Calculated properties

| Compound | Space group | Functional | Result |
|---|---|---|---|
| orthorhombic Cd7S4Se3 | Imm2 | r2SCAN+D4 | hole effective mass (harmonic mean over directions) 0.320 m_0 |
| monoclinic Sc4Ga3Si5 | Cm | WC | electronic density of states near the Fermi level (within about 0.4 eV) 0.503 states/eV per atom |